First-principles data

Formula; Case; Theory; net atomic charge of Ta from Bader analysis, defect charge state +5 [e]
α-quartz germanium dioxide; point defect Ta_i; r²SCAN; 3.05